{"compound": "rhombohedral Sn1 Sr1 Te2", "space_group": "R-3m, #166", "system": "at 300 K", "method": "r2SCAN+rVV10", "single-grain lattice thermal conductivity κ_l (a axis, 100 nm grain) [W m⁻¹ K⁻¹]": 1.4, "grain-interior phonon thermal conductivity parallel to b at 100 nm grain size [W m⁻¹ K⁻¹]": 1.4, "c-axis lattice thermal conductivity of a single 100 nm grain [W m⁻¹ K⁻¹]": 1.5}
{"compound": "rhombohedral Ca2 O6 Sn1 Zr1", "space_group": "R3, #146", "system": "at 600 K", "method": "DFT-r2SCAN", "single-grain lattice thermal conductivity κ_l (a axis, 100 nm grain) [W m⁻¹ K⁻¹]": 3.2, "grain-interior phonon thermal conductivity parallel to b at 100 nm grain size [W m⁻¹ K⁻¹]": 3.2, "c-axis lattice thermal conductivity of a single 100 nm grain [W m⁻¹ K⁻¹]": 2.9}
{"compound": "rhombohedral B6 O18 Rh1 Sr6 Y1", "space_group": "R-3, #148", "system": "at 300 K", "method": "DFT-r2SCAN", "single-grain lattice thermal conductivity κ_l (a axis, 100 nm grain) [W m⁻¹ K⁻¹]": 1.7, "grain-interior phonon thermal conductivity parallel to b at 100 nm grain size [W m⁻¹ K⁻¹]": 1.7, "c-axis lattice thermal conductivity of a single 100 nm grain [W m⁻¹ K⁻¹]": 1.9}
{"compound": "trigonal Al2 Ga4 O9", "space_group": "P-3c1, #165", "system": "at 300 K", "method": "DFT-r2SCAN", "single-grain lattice thermal conductivity κ_l (a axis, 100 nm grain) [W m⁻¹ K⁻¹]": 6.8, "grain-interior phonon thermal conductivity parallel to b at 100 nm grain size [W m⁻¹ K⁻¹]": 6.8, "c-axis lattice thermal conductivity of a single 100 nm grain [W m⁻¹ K⁻¹]": 7.2}
{"compound": "Zn2P2S6", "space_group": "C2/m", "system": "at 300 K", "method": "r2SCAN+rVV10", "single-grain lattice thermal conductivity κ_l (a axis, 100 nm grain) [W m⁻¹ K⁻¹]": 1.4, "grain-interior phonon thermal conductivity parallel to b at 100 nm grain size [W m⁻¹ K⁻¹]": 1.3, "c-axis lattice thermal conductivity of a single 100 nm grain [W m⁻¹ K⁻¹]": 0.73}
{"compound": "Mg2Ge2As3P", "space_group": "C2", "system": "at 600 K", "method": "DFT-r2SCAN", "single-grain lattice thermal conductivity κ_l (a axis, 100 nm grain) [W m⁻¹ K⁻¹]": 3.7, "grain-interior phonon thermal conductivity parallel to b at 100 nm grain size [W m⁻¹ K⁻¹]": 3.5, "c-axis lattice thermal conductivity of a single 100 nm grain [W m⁻¹ K⁻¹]": 3.4}
{"compound": "monoclinic Ho1 K1 O12 P4", "space_group": "C2/c, #15", "system": "at 600 K", "method": "DFT-r2SCAN", "single-grain lattice thermal conductivity κ_l (a axis, 100 nm grain) [W m⁻¹ K⁻¹]": 1.1, "grain-interior phonon thermal conductivity parallel to b at 100 nm grain size [W m⁻¹ K⁻¹]": 0.97, "c-axis lattice thermal conductivity of a single 100 nm grain [W m⁻¹ K⁻¹]": 0.97}
{"compound": "monoclinic Pt2 Se6 Sn1", "space_group": "C2/m, #12", "system": "at 600 K", "method": "r2SCAN+rVV10", "single-grain lattice thermal conductivity κ_l (a axis, 100 nm grain) [W m⁻¹ K⁻¹]": 0.71, "grain-interior phonon thermal conductivity parallel to b at 100 nm grain size [W m⁻¹ K⁻¹]": 9.7, "c-axis lattice thermal conductivity of a single 100 nm grain [W m⁻¹ K⁻¹]": 5.2}
{"compound": "alpha-PbO2-type ZnF2", "system": "at 300 K", "method": "DFT-r2SCAN", "single-grain lattice thermal conductivity κ_l (a axis, 100 nm grain) [W m⁻¹ K⁻¹]": 3.9, "grain-interior phonon thermal conductivity parallel to b at 100 nm grain size [W m⁻¹ K⁻¹]": 3.9, "c-axis lattice thermal conductivity of a single 100 nm grain [W m⁻¹ K⁻¹]": 4.5}
{"compound": "triclinic Ho2 O14 S2 Te2 Zn1", "space_group": "P-1, #2", "system": "at 300 K", "method": "DFT-r2SCAN", "single-grain lattice thermal conductivity κ_l (a axis, 100 nm grain) [W m⁻¹ K⁻¹]": 1.6, "grain-interior phonon thermal conductivity parallel to b at 100 nm grain size [W m⁻¹ K⁻¹]": 1.2, "c-axis lattice thermal conductivity of a single 100 nm grain [W m⁻¹ K⁻¹]": 1.2}
{"compound": "rhombohedral Hf1 P2 Se6", "space_group": "R3, #146", "system": "at 600 K", "method": "r2SCAN+rVV10", "single-grain lattice thermal conductivity κ_l (a axis, 100 nm grain) [W m⁻¹ K⁻¹]": 1.2, "grain-interior phonon thermal conductivity parallel to b at 100 nm grain size [W m⁻¹ K⁻¹]": 1.2, "c-axis lattice thermal conductivity of a single 100 nm grain [W m⁻¹ K⁻¹]": 0.33}
{"compound": "gittinsite (CaZrSi2O7)", "system": "at 600 K", "method": "DFT-r2SCAN", "single-grain lattice thermal conductivity κ_l (a axis, 100 nm grain) [W m⁻¹ K⁻¹]": 2.1, "grain-interior phonon thermal conductivity parallel to b at 100 nm grain size [W m⁻¹ K⁻¹]": 1.5, "c-axis lattice thermal conductivity of a single 100 nm grain [W m⁻¹ K⁻¹]": 2.1}